Calculated properties

## AlHMe2 adsorbed on α-quartz SiO2(0001) with 9.7 geminal silanols per nm², molecularly adsorbed at 0.70 per nm²
r2SCAN+rVV10 results
remark: this method missed its lab check; counts from the monomer, though the vapour can be largely dimers
adsorption energy, defined as E(adsorbate/surface) − E(surface) − E(free adsorbate): -1.23 eV